DFT results

formula; symmetry; method; remark; excess enthalpy over a mechanical mixture of Cmc21 SrCaMgAsSb and Cmc21 SrCaCdAsSb [meV/atom]
Sr₂Ca₂MgCdAs₂Sb₂; Cm; DFT (LDA); doubtful: it includes the strain energy of another functional's geometry; 0.127